PBEsol+U+V predicts that NaCoVSiO₆ [C2, monoclinic] (element: Co) has an average linear-response Hubbard U of 8.07 eV, a mean extended Hubbard parameter V for metal–ligand pairs (linear response) of 1.07 eV and a fraction of d character at the top of the valence band in PBEsol+U+V of 11 %.
PBEsol+U+V predicts that Rb2MnCl5 [P4/mmm] (element: Mn) has an average linear-response Hubbard U of 5.99 eV, a mean extended Hubbard parameter V for metal–ligand pairs (linear response) of 0.30 eV and a fraction of d character at the top of the valence band in PBEsol+U+V of 7 %.
PBEsol+U+V gives AgCo₂GaSe₄ [Pmn2₁, orthorhombic] (element: Co) an average linear-response Hubbard U of 6.47 eV, a mean extended Hubbard parameter V for metal–ligand pairs (linear response) of 0.52 eV and a fraction of d character at the top of the valence band in PBEsol+U+V of 27 %.
PBEsol+U+V gives LiNiWCl₆ [P222₁, orthorhombic] (element: W) an average linear-response Hubbard U of 3.03 eV, a mean extended Hubbard parameter V for metal–ligand pairs (linear response) of 0.10 eV and a fraction of d character at the top of the valence band in PBEsol+U+V of 51 %.